First-principles data

Compound  System  Theory  Remark  Monolayer thickness (from the uncoated surface's top atom to the molecules', not counting H) [Å]
bare tetragonal SrTiO3(001), TiO2-ended  ordered monolayer of the thiol C6H6S (R-SH → RS* + H*, R = phenyl, H* on a surface anion), areal density 4.95 nm⁻², 3-molecule supercell  rev-vdW-DF2  this kind of calculation missed its lab check; not every molecule is bonded to the surface; protons moved, so the layer isn't quite the equation's product  5.7
bare Cu(110)  ordered monolayer of the amine C4H11N (R-NH2 → RNH2*, R = butyl), 3.72 molecules per nm², 1 per cell  rev-vdW-DF2  this kind of calculation missed its lab check  5.1
unpassivated (110) face of rutile-structured SnO2  ordered monolayer of the phosphonic acid C11H25O4P (R-PO(OH)2 → RPO3H* + H*, R = 11-hydroxyundecyl, H* on a surface anion), areal density 2.33 nm⁻², 1-molecule supercell  rev-vdW-DF2  this kind of calculation missed its lab check; sensitive to the slab's thickness; protons moved, so the layer isn't quite the equation's product  8.0
bare Rh(111) substrate  ordered monolayer of the amine C12H27N (R-NH2 → RNH2*, R = dodecyl), areal density 4.02 nm⁻², 1-molecule supercell  rev-vdW-DF2  this kind of calculation missed its lab check  12.6
bare Ru(0001)  ordered monolayer of the phosphonic acid C6H2F5O3P (R-PO(OH)2 → RPO3H* + ½ H2, R = pentafluorophenyl), 3.17 molecules per nm², 2 per cell  rev-vdW-DF2  this kind of calculation missed its lab check  8.7